gadolinium tin tantalum oxide (GdSnTaO$_{6}$) (space group P2$_{1}$/c) was studied in r²SCAN, where its cell volume per atom equals 12.6 Å³ per atom.
calcium lanthanum nickel germanide (Ca$_{6}$La$_{6}$NiGe$_{11}$) (space group P2$_{1}$/m) was studied in r²SCAN (remark: the magnetic order is undecided), where its magnetization M equals 0.02 μB per atom.
Nb$_{3}$MoTe$_{6}$OF$_{23}$ (space group P1) was studied in HSE06, where its computed band-gap energy equals 2.51 eV.
LiCaZnAlO$_{4}$ (space group I$\bar{4}$) was studied in r²SCAN, where its cell volume per atom equals 11.2 Å³ per atom.
Within r²SCAN, Nd$_{8}$V$_{7}$SiO$_{32}$ (space group Pmm2) is found to have a crystallographic density D$_{x}$ of 4.91 g/cm³ and an E$_{compound}$ − E$_{competing}$ phases of 28 meV atom⁻¹.
Within r²SCAN, the (110) face of Ti-Ni-Bi compound Ti$_{4}$NiBi$_{2}$ (space group I4/mcm) is found to have an E$_{vac}$ − E$_{F}$ of 4.68 eV.
Within r²SCAN, Mg$_{9}$W$_{12}$(OH)$_{2}$S$_{24}$I$_{4}$Cl$_{12}$ (space group P3) is found to have a magnetization M of 0.00 μB per atom.
calcium magnesium vanadium oxide (Ca$_{5}$Mg$_{4}$V$_{6}$O$_{24}$) (space group C2) was studied in HSE06, where its computed smallest direct gap equals 4.97 eV, its crystallographic density D$_{x}$ equals 3.23 g/cm³ and its E$_{compound}$ − E$_{competing}$ phases equals 32 meV atom⁻¹. As measured, Ca5Mg4V6O24 (garnet, Ia-3d) has an optical gap of 2.59 eV (powder, diffuse reflectance).
Within r2SCAN+rVV10, scandium oxide (Sc$_{2}$O) (space group P$\bar{3}$m1) is found to have a crystallographic density D$_{x}$ of 3.84 g/cm³, an E$_{compound}$ − E$_{competing}$ phases of 28 meV atom⁻¹, a cohesion energy of 5.92 eV atom⁻¹ and a density of states at the Fermi energy of 0.40 per eV per atom.
Within r²SCAN, a neutral O vacancy (VO) in calcium scandium thorium oxide (Ca$_{3}$Sc$_{8}$ThO$_{16}$) (space group P2$_{1}$) is found to have a net magnetic moment of the vacancy supercell relative to the pristine supercell of 1.03 μB.
Within r2SCAN+rVV10, Ga$_{2}$TeSe (space group P$\bar{6}$m2) is found to have a heat of formation of -0.51 eV atom⁻¹.
Within r²SCAN, LiLu2I3 (space group I4/mmm) is found to have a cell volume per atom of 31.3 Å³ per atom.
Within r2SCAN+U, nickel molybdenum oxide (Ni$_{2}$MoO$_{6}$) (space group P321) is found to have a heat of formation of -1.27 eV atom⁻¹.
La$_{2}$YO$_{3}$TeI (space group P4/nmm) was studied in G0W0 with spin-orbit coupling, where its computed band-gap energy equals 3.34 eV.
KLiNi$_{6}$Sb$_{2}$O$_{12}$ (space group C2/m) was studied in r2SCAN+U, where its average surface energy of the equilibrium crystal shape equals 0.68 J m-2, its surface area fraction of the dominant form on the equilibrium crystal shape equals 55 %, its flatness of the equilibrium crystal shape equals 2.85, its elongation of the Wulff shape equals 1.02, its equilibrium morphology sphericity equals 0.76 and its formation energy of a 5-nanometer particle equals -1.418 eV atom⁻¹.
Y2ScNbO7 (space group Imma) was studied in r²SCAN, where its magnetization M equals 0.00 μB per atom.